Simulation summary

optB88-vdW//r²SCAN+rVV10 gives the reaction BuPO3H2 → C4H10O3P* + H* (by C-H scission; BuPO3H2 = butylphosphonic acid) on bare Cu(111) surface (simulation cell cross-section 1.48 nm²) (remark: r2SCAN+rVV10 missed its lab check on barriers) an E_a from the adsorbed state of 1.73 eV and a ΔE_TS (vs. separated reactants) of 0.55 eV.